| Crystal | System | Theory | Remark | Infrared intensity I<sub>⊥</sub> (per cell, field perpendicular to the surface plane) [km/mol] |
|---|---|---|---|---|
| (101)-oriented alpha-cristobalite SiO<sub>2</sub> with 4.9 Q3 Si-OH surface sites per nm² | band of the O-H stretch of OH bonded to Hf and Si (one mode per cell) at the reacting site before the step O-Hf(OMe)3* → O-HfH(OMe)2* + H2C=O (earlier: Hf(OMe)4 monomer binds at O-H and loses OMe as MeOH), cell covering 1.6 square nanometres | rev-vdW-DF2 | not checked against measurements | 14 |